With MACE-MPA-0 (machine-learned potential), we obtain for CdHgIn2Al2O8 (Pm) a bulk modulus of 140 GPa.
In experiments on OsSi (P213), the band gap is 0.34 eV (cubic FeSi type, 300 K). With PBEsol, we obtain for FeSi-type OsSi (P213) a computed smallest direct gap of 0.564 eV.